At the r²SCAN+rVV10 level, bismuth diselenide in C2/m shows a magnetization M of 0.00 μB/atom.
At the r2SCAN level, MnCo4Al5 in P4/m (remark: the magnetic order is undecided) shows a magnetization M of 0.14 μB/atom.
According to r²SCAN+rVV10, Sr4Ta4O13(O2) in Cm has a magnetization M of 0.00 μB/atom.
At the r2SCAN level, VAl14 in P42/mnm shows a magnetization M of 0.00 μB/atom.
According to r²SCAN+rVV10, Pd7Bi8 in P-3m1 has a magnetization M of 0.00 μB/atom.
At the PBEsol level, SrIrSi4 in Pmma shows a magnetization M of 0.00 μB/atom.
At the r2SCAN level, Sr15Ti16N32 in P4mm (remark: the magnetic order is undecided) shows a magnetization M of 0.01 μB/atom.
At the r²SCAN+rVV10 level, GaAl4Se4S4 in F-43m shows a magnetization M of 0.00 μB/atom.